DFT results

We ran r²SCAN+rVV10 on the (10-12) face of trigonal SeSn3Te2 (P-3m1, no. 164) and found that its valence band maximum below the vacuum level is 4.15 eV.

We ran r²SCAN on the (110) face of orthorhombic Ge2N2O (Cmc21, no. 36) and found that its valence band maximum below the vacuum level is 6.80 eV.

When the (20-1) face of monoclinic Ba16O32Sn7Ti (C2/m, no. 12) is calculated with r²SCAN, the valence band maximum below the vacuum level is 3.77 eV.

When the (100) face of tetragonal GdNaO2 (I41/amd, no. 141) is calculated with r²SCAN, the valence band maximum below the vacuum level is 4.43 eV.

When the (0001) face of tetradymite-type Sb2SeTe2 (R-3m, no. 166) is calculated with r²SCAN+rVV10, the valence band maximum below the vacuum level is 5.18 eV.

We ran GGA-PBEsol on the (100) face of θ-alumina (C2/m, no. 12) and found that its valence band maximum below the vacuum level is 6.86 eV.

We ran r²SCAN+rVV10 on the (001) face of orthorhombic CdClHgP (Pmma, no. 51) and found that its valence band maximum below the vacuum level is 6.03 eV.

When the (0001) surface of Bi4Sb2Te3 (P-3m1) is calculated with r²SCAN+rVV10, the valence band maximum below the vacuum level is 5.30 eV.

We ran r²SCAN on the (102) face of tetragonal Ga2MgN4Sn (I-42m, no. 121) and found that its valence band maximum below the vacuum level is 5.06 eV.

We ran r²SCAN on the (10-1) face of monoclinic Mg2N3Nb (C2/c, no. 15) and found that its valence band maximum below the vacuum level is 4.55 eV.

We ran r²SCAN+rVV10 on the (0001) face of rhombohedral Al2MgTe4 (R-3m, no. 166) and found that its valence band maximum below the vacuum level is 4.66 eV.

When the (100) face of tetragonal lithium iron(III) oxide (LiFeO2) (P41212, no. 92) is calculated with r²SCAN+U, the valence band maximum below the vacuum level is 5.62 eV.

We ran r²SCAN+rVV10 on the (001) face of monoclinic HgIn2Se3 (C2/m, no. 12) and found that its valence band maximum below the vacuum level is 5.72 eV.

When the (001) surface of K2Mg3SiP4 (Ibam) is calculated with r²SCAN, the valence band maximum below the vacuum level is 2.50 eV.

When the (001) face of orthorhombic sodium triniobate (NaNb3O8) (Pmmn, no. 59) is calculated with r²SCAN, the valence band maximum below the vacuum level is 6.95 eV.

When the (11-1) face of monoclinic CCl3F3Si (C2/m, no. 12) is calculated with r²SCAN, the valence band maximum below the vacuum level is 8.39 eV.

We ran r²SCAN+rVV10 on the (001) face of monoclinic BiBrO3Ti (C2/m, no. 12) and found that its valence band maximum below the vacuum level is 7.07 eV.

We ran r²SCAN on the (11-23) surface of La3O3Se (R-3) and found that its valence band maximum below the vacuum level is 2.35 eV.

When the (110) surface of LiNi2O4 (Imma) is calculated with r²SCAN, the valence band maximum below the vacuum level is 6.07 eV.

We ran r²SCAN on the (100) surface of SrMgF4 (P21) and found that its valence band maximum below the vacuum level is 8.33 eV.

We ran r²SCAN on the (100) face of elpasolite F6NaRb2Y and found that its valence band maximum below the vacuum level is 7.20 eV.

When the (0001) face of rhombohedral cadmium hafnate (CdHfO3) (R-3, no. 148) is calculated with r²SCAN, the valence band maximum below the vacuum level is 6.04 eV.

When the (001) face of anti-K2NiF4-type As2Ca4O is calculated with r²SCAN+rVV10, the valence band maximum below the vacuum level is 3.60 eV.

We ran r²SCAN+rVV10 on the (100) face of cubic AsSc3Te3 (I4132, no. 214) and found that its valence band maximum below the vacuum level is 4.92 eV.

When the (110) surface of suolunite (Ca2Si2O5(OH)2·H2O) (Fdd2) is calculated with r²SCAN, the valence band maximum below the vacuum level is 5.34 eV.

When the (111) surface of CaLa2TiO6 (P21/c) is calculated with r²SCAN, the valence band maximum below the vacuum level is 5.73 eV.

We ran r²SCAN+D4 on the (001) surface of AgBi2F12 (P-1) and found that its valence band maximum below the vacuum level is 9.93 eV.

When the (001) face of triclinic Ba5N6Ti2 (P-1, no. 2) is calculated with r²SCAN, the valence band maximum below the vacuum level is 1.35 eV.

When the (100) face of cubic BiRhTe (P213, no. 198) is calculated with r²SCAN, the valence band maximum below the vacuum level is 4.67 eV.

We ran r²SCAN on the (010) face of monoclinic LuMoO4 (C2/c, no. 15) and found that its valence band maximum below the vacuum level is 4.68 eV.

We ran r²SCAN on the (001) face of orthorhombic CuNa2Se4Ta (Fddd, no. 70) and found that its valence band maximum below the vacuum level is 5.15 eV.

When the (111) face of monoclinic Ba3O6Ru (P21/c, no. 14) is calculated with r²SCAN, the valence band maximum below the vacuum level is 4.54 eV.